LuFBr2 (Immm) / r²SCAN+rVV10 / cell volume per atom: 27 A^3/atom
BIn2LaRh2 (P4/mmm), fixed LaCo2In2B cell / DFT (r2SCAN) / mean NN distance: 2.430 Å / mean distance between the rhodium site and the 2 closest atoms: 2.072 Å
Co2Ir2Ni (Cm) / TM / magnetic moment: 0.8 μB/atom
C3Si4Sn3 (R3m), (0001) biaxial strain, ε∥ = +3%, ε⊥ = 0 / r²SCAN+SOC (remark: doubtful) / N(E) within ~0.2 eV of EF: 0.094 states/eV per atom / elastic strain energy: 19.04 meV atom⁻¹
CdMg2S2Se4Zn3 (P1), -3% isotropic strain within the (100) plane / DFT (r2SCAN) (remark: without LO-TO splitting) / maximum zone-center phonon frequency (no LO-TO splitting): 373 cm-1
TiNi2Si2 (I4/mmm) / DFT (r2SCAN) / N(E) within ~0.2 eV of EF: 0.733 states/eV per atom
CSn7 (Pm), sheared by +1.8% between the [001] and [010] axes / DFT-LDA / N(E) within ~0.2 eV of EF: 0.235 states/eV per atom / elastic strain energy: 0.775 meV atom⁻¹ / shearing stress: 0.493 GPa
RhSbSe (P213) / GAM / calculated lowest direct band-gap energy E_dir: 0.934 eV
Al2NTi6 (Fm-3m) / DFT (PBEsol) (remark: without LO-TO splitting) / maximum zone-center phonon frequency (no LO-TO splitting): 578 cm-1
CuHfZr (P4/nmm) / MACE-MPA-0 (machine-learned potential) / isotropic shear modulus μ (Hill approximation): 47.89 GPa / modulus of elasticity (Hill average): 125.1 GPa / stiffness matrix element C11: 174.0 GPa / stiffness matrix element C12: 56.34 GPa / stiffness matrix element C13: 92.00 GPa / stiffness matrix element C33: 139.8 GPa
Cs2Au2Se3S (Amm2) / DFT (r2SCAN) (remark: without LO-TO splitting) / maximum zone-center phonon frequency (no LO-TO splitting): 310 cm-1
ordered Sn0.375Si0.625 (R3m) / GFN1-xTB (tight binding) / cell volume per atom: 25 A^3/atom
C3Si2Sn5 (Cm) / TASK / N(E) within ~0.2 eV of EF: 0.089 states/eV per atom
Ga5IrSc (P4/mmm) / MS1 / cell volume per atom: 17 A^3/atom
AlCsSSe (Ama2) / r²SCAN+D4 / calculated band gap: 3.5 eV
As4Se5 (P21/m) / MS0 / electron band mass: 0.43 mₑ